Computed values

Q: What does B3LYP give for cubic Pb4Te3S [Pm-3m, #221] (remark: doubtful: it includes the strain energy of another functional's geometry)?
A: The mixing energy relative to PbTe and PbS in the Fm-3m structure is 62.49 meV/atom.